Simulation summary

Formula & Space group & System & Method & Remark & Result \\
\hline
orthorhombic Cu3SiY2 & No. 25 & Al at the Si position (AlSi), 1 out of 4 & DFT (PBEsol) & - & density of electronic states g(E) within roughly 0.4 eV on either side of the Fermi level 0.594 states/eV per atom \\
cubic AgZr3 & No. 223 & - & rev-vdW-DF2 & - & density of electronic states g(E) within roughly 0.4 eV on either side of the Fermi level 1.172 states/eV per atom \\
CoPtNiSi3 & R3m & neutral Pt-on-Ni antisite, 24-atom cell & HSE12s & - & density of electronic states g(E) within roughly 0.4 eV on either side of the Fermi level 0.358 states/eV per atom \\
tetragonal Ag12AlMg3 & No. 123 & neutral Al antisite on the Mg site (AlMg) (site 2 of 2), 32 atoms/cell & r2SCAN meta-GGA & - & density of electronic states g(E) within roughly 0.4 eV on either side of the Fermi level 0.297 states/eV per atom \\
hexagonal Nb3S4 & No. 176 & Ni at the Nb position (NiNb), 1 out of 12 & r2SCAN meta-GGA & - & density of electronic states g(E) within roughly 0.4 eV on either side of the Fermi level 0.401 states/eV per atom \\
NiSn2 & Fm-3m & neutral Sn vacancy, 24-atom cell & r2SCAN meta-GGA & doubtful & density of electronic states g(E) within roughly 0.4 eV on either side of the Fermi level 0.411 states/eV per atom \\
tetragonal AgCu2Ni3Sn2 & No. 115 & neutral Cu antisite on the Sn site (CuSn), 32 atoms/cell & r2SCAN+rVV10 & - & density of electronic states g(E) within roughly 0.4 eV on either side of the Fermi level 0.480 states/eV per atom \\
orthorhombic C3W2 & No. 44 & - & r2SCAN meta-GGA & - & density of electronic states g(E) within roughly 0.4 eV on either side of the Fermi level 0.343 states/eV per atom \\
tetragonal CoMnSi2 & No. 123 & neutral Co antisite on the Si site (CoSi), 32 atoms/cell & DFT (PBEsol) & - & density of electronic states g(E) within roughly 0.4 eV on either side of the Fermi level 0.568 states/eV per atom; DOS spin polarization near E_F -8.43 %; net μ_spin per cell 1.041 μ_B; maximum local spin moment 0.554 μ_B \\
Mg2TiIn3S8 & R-3m & - & DFT (PBEsol) & - & density of electronic states g(E) within roughly 0.4 eV on either side of the Fermi level 0.274 states/eV per atom; DOS spin polarization near E_F 69.14 %; maximum local spin moment 0.690 μ_B \\
rhombohedral Ca2Pd3Zn & No. 166 & neutral vacancy on the Zn sublattice (VZn), 24 atoms/cell & HSE06 hybrid DFT & - & density of electronic states g(E) within roughly 0.4 eV on either side of the Fermi level 0.286 states/eV per atom \\
tetragonal Cu2LuO4 & No. 88 & neutral vacancy on the Cu sublattice (VCu), 28 atoms/cell & r2SCAN+rVV10 & - & density of electronic states g(E) within roughly 0.4 eV on either side of the Fermi level 0.172 states/eV per atom; DOS spin polarization near E_F 24.79 %; net μ_spin per cell 0.999 μ_B; maximum local spin moment 0.517 μ_B \\